First-principles data

formula	space group	method	remark	result
NaMnInF6	P42nm	r2SCAN+U	-	electron mass (in the ab plane) 0.60 m_e; electron mass (along c) 0.56 m_e
monoclinic VCoPt₃	C2/c, no. 15	DFT (r2SCAN)	-	electrons per atom (filled shells, V 3d) 3.8; band centre from the Fermi level (filled shells, V 3d) -2.27 eV; electrons per atom (filled shells, Co 3d) 7.6; band centre from the Fermi level (filled shells, Co 3d) -2.79 eV; electrons per atom (filled shells, Pt 5d) 8.9; band centre from the Fermi level (filled shells, Pt 5d) -3.94 eV
cubic ScPdZnIn	F4̄3m, no. 216	DFT (r2SCAN)	-	unscreened plasma energy of free electrons 4.85 eV; lowest plasmon 12.57 eV; plasmonic quality −ε1/ε2 at 633 nm 0.48; sunlight absorbed by an opaque piece 44 %; daylight through a 10 nm film 37 %; mean interband ε2 from 800 to 2500 nm 25
hexagonal Y₂Fe₃Ir	P6₃/mmc, no. 194	DFT (r2SCAN)	-	states at the Fermi level per eV per atom of its element (Y 4d) 0.44; states at the Fermi level per eV per atom of its element (Fe 3d) 0.51; states at the Fermi level per eV per atom of its element (Ir 5d) 0.24
orthorhombic Rb₂Si₃B₂O₁₀	Fdd2, no. 43	DFT (r2SCAN)	-	field gradient Vzz (Rb) 2.34 ×10²¹ V/m²; field gradient's asymmetry (Rb) 0.77; quadrupole coupling size (Rb) 7.55 MHz; highest NQR line (Rb) 4.13 MHz; field gradient Vzz (B) -0.114 ×10²¹ V/m²; field gradient's asymmetry (B) 0.55
CaLaIr4Si4	P4/mmm	DFT (r2SCAN)	-	absorption of a small sphere in water (400 to 700 nm) 18 μm²/μm³; absorption of a small sphere in water (700 to 1350 nm) 5.8 μm²/μm³
rhombohedral Y₃Rh₈Sn	R3m, no. 160	DFT (r2SCAN)	-	theoretical band gap 0.00 eV
monoclinic GeAsTe₃	P2₁/m, no. 11	r2SCAN+rVV10	-	permittivity at 633 nm (ε1) 14; permittivity at 633 nm (ε2) 30
U3TiGe5	P63/mcm	DFT (r2SCAN)	-	states at the Fermi level per eV per atom of its element (U 6d) 0.23; states at the Fermi level per eV per atom of its element (U 5f) 1.74; states at the Fermi level per eV per atom of its element (Ti 3d) 0.73; states at the Fermi level per eV per atom of its element (Ge 4s) 0.012; states at the Fermi level per eV per atom of its element (Ge 4p) 0.21
Be4WO7	F-43m	r2SCAN shifted to the HSE06 gap	-	refractive index at long wavelengths 2.00; electronic permittivity 4.00; refractive index at 589 nm 2.07; Abbe number 20; onset of direct absorption at 1 per μm 4.16 eV; theoretical onset above band gap 0.10 eV
monoclinic La₂Cr₂C₃	C2/m, no. 12	DFT (r2SCAN)	-	bulk modulus 123 GPa
monoclinic CaY₅S₆	C2/m, no. 12	DFT (r2SCAN)	-	volume 21.3 Å³ per atom
rhombohedral CsAg₂InBr₆	R3, no. 146	r2SCAN+rVV10	-	nearest neighbours (In–Br) 2.69 Å; nearest neighbours (Ag–Br) 2.83 Å; nearest neighbours (Cs–Br) 3.42 Å
monoclinic Tl₃Ce₂YS₆	C2/m, no. 12	r2SCAN+rVV10	-	site moments (Ce) 0.99 μB
orthorhombic AgAlSnS₄	Imma, no. 74	DFT (r2SCAN)	-	electron density of states mass 0.24 m_e; effective density of conduction states at 300 K 2.9e+18 per cm³; distance to the next conduction band 0.30 eV; hole mass 0.81 m_e; hole density of states mass 4.9 m_e; effective density of valence states at 300 K 2.8e+20 per cm³
triclinic AuSiF₆	P1̄, no. 2	DFT (r2SCAN)	-	mean Bader charge (Au) 1.32 e; mean Bader charge (Si) 3.41 e; mean Bader charge (F) -0.79 e
Hf6ZnAs2	P-62m	DFT (r2SCAN)	-	shear modulus 80.9 GPa; Young's modulus 203 GPa; Poisson ratio 0.26; density 12.4 g/cm³; hydrostatic bulk modulus 138 GPa; universal anisotropy index 0.15
rhombohedral SrMgAg₄Sn₂	R3̄m, no. 166	hybrid DFT (HSE06)	-	theoretical band gap 0.00 eV
monoclinic KSnF₅	C2/c, no. 15	DFT (r2SCAN)	-	electrons per atom (filled shells, K 3p) 6.0; band centre from the valence band top (filled shells, K 3p) -8.65 eV; electrons per atom (filled shells, Sn 5s) 0.5; band centre from the valence band top (filled shells, Sn 5s) -5.31 eV; electrons per atom (filled shells, Sn 5p) 0.6; band centre from the valence band top (filled shells, Sn 5p) -2.83 eV
orthorhombic iron(II) selenate	Pnma, no. 62	r2SCAN+U	-	mean Bader basin volume (Fe) 10.0 Å³; mean Bader basin volume (Se) 8.1 Å³; mean Bader basin volume (O) 14.8 Å³
monoclinic AgFeP₂O₇	P2₁/c, no. 14	r2SCAN+U	-	bulk modulus 93 GPa
Y5Bi4Sb	I4/m	r2SCAN+rVV10	metallic, and in good metals electrons carry most of the heat	bulk over shear modulus 1.63; longitudinal sound speed 3.84 km/s; transverse sound speed 2.23 km/s; mean sound speed 2.48 km/s; Debye temperature 235 K; minimum lattice thermal conductivity 0.47 W/(m K)
orthorhombic strontium pyrovanadate	Cmc2₁, no. 36	DFT (r2SCAN)	-	nearest neighbours (V–O) 1.65 Å; nearest neighbours (Sr–O) 2.44 Å
CsPb(HF2)3	R-3	DFT (r2SCAN)	-	distance to the next valence band 1.54 eV